compound & space group & functional & result \\
\hline
Y2NiTe6 & Amm2 & r2SCAN+rVV10 & density 6.77 g/cm³; energy above competing phases 107 meV/atom; cohesive energy 4.10 eV/atom; states at Fermi level 0.33 per eV per atom \\
Pb$_{2}$SnF$_{6}$ & Cmcm, orthorhombic & r2SCAN+rVV10 & density 6.79 g/cm³; energy above competing phases 43 meV/atom; cohesive energy 4.17 eV/atom \\